DFT results

At the r2SCAN0 level, MgCdSeS (Pmm2) (remark: doubtful: it includes the strain energy of another functional's geometry) shows an energy of mixing from MgCdS2 and MgCdSe2 in the Pmmn structure of 18.58 meV/atom.